DFT results

formula	case	functional	remark	result
4H-SiC	Va_Si-P_C, C at the h site, Si at the k site, total moment 1 μB for q = -2 and 0 μB for q = -3, metastable geometry for q = -3	HISS + one-dimensional multiphonon theory with HSE06 coupling	the same atoms are lower as another defect; such values missed their lab check badly, and real capture can be far faster	electron capture cross section by direct multiphonon emission at room temperature for the defect in charge state -2 2.4e-19 cm²
aqueous cleavage of the Si-O bond of Si(OH)2-O in the ring Si(OH)2O(Si(OH)2O) (a cluster model of strained SiO2) by water (helped by H3PO4)	3 extra explicit H2O, [etchant] = 1 M, associative pathway	r2SCAN-D4/SMD//B3LYP-D4	this method missed its lab check; in ωB97M-V/SMD it lies below a neighboring minimum, so is no barrier from that side	ΔG of TS2 vs. separated reactants (H transfer, 25 °C) 3.2 kJ mol⁻¹; G(TS3, Si-O breaking + H transfer) − G(separated reactants) at 25 °C 0.9 kJ mol⁻¹